Calculated properties

| Crystal | Space group | System | Theory | Remark | Result |
|---|---|---|---|---|---|
| MoP | P-6m2 | - | r2SCAN+D3(BJ)-ATM | - | density of states within about 0.2 eV of the Fermi level 0.368 states/eV per atom; mean Fermi velocity 6.458 10⁵ m/s |
| Sr2BiNbO6 | C2/m | - | GGA-PBEsol | - | volume 14.6 Å³/atom |
| ordered Zr0.5Ti2.5N4 | Cmmm | with the lattice vectors of ZrTi5O8 | OFR2 | - | density of states within about 0.4 eV of the Fermi level 0.318 states/eV per atom |
| TiNbMoAl2 | P-1 | - | PET-OMAD-S (machine-learned potential) | - | volume 15.8 Å³/atom |
| CrGaB2O6 | R-3 | +0.75% [0001] uniaxial strain | rSCAN | doubtful | electron effective mass 4.39 m_e |
| SnSb3 | I4/mmm | - | GGA-PBEsol | - | density of states within about 0.2 eV of the Fermi level 0.484 states/eV per atom; shear modulus (Hill average) 27.65 GPa; Young's modulus (Hill average) 72.14 GPa; energy relative to the R-3m structure 14.79 meV/atom; Poisson's ratio (Hill average) 0.304; longitudinal speed of sound in a polycrystal 3.732 km/s |
| CSi5 | R32 | +1% biaxial strain in the (0001) plane | r²SCAN | - | volume 16.6 Å³/atom |
| SrLuCuS2Se | Cmcm | - | WC | - | calculated band gap 1.13 eV |
| In3Al3P4As2 | P3m1 | biaxially strained by +1% in the (0001) plane | AM05 | - | electron effective mass 0.09 m_e |
| Sc6NiZn5 | Immm | - | PET-OMat-S (machine-learned potential) | - | lowest optical phonon at the zone centre (negative if imaginary) 62.33 cm⁻¹ |
| Lu3NbO7 | Cmcm | - | GGA-PBEsol | - | transverse speed of sound in a polycrystal 3.163 km/s; elastic Debye temperature 453.4 K |
| RuIr3 | Pm-3m | on the lattice of ZrIr3 | PBEsol+DMFT | - | largest lasting moment of a d shell in the paramagnet 0.171 μB; largest instantaneous moment of a d shell 1.603 μB; mass enhancement of the quasiparticles 1.077 |